First-principles data

r2SCAN+rVV10 run on clean tungsten (110) surface, reaction Mo(CO)6 → Mo(CO)5* + CO* at a full inhibitor layer of bis(dimethylamino)dimethylsilane (bound by SiMe2(NMe2)2 → SiC4H12N* + C2H6N*; 1.3 per nm²), less one molecule per cell,, cell footprint 1.48 nm² (remark: an unconfirmed saddle) finished: reacting Mo-C distance at the transition state = 2.51 Å, reacting Mo-W distance at the transition state = 2.89 Å, reacting C-W distance at the transition state = 2.75 Å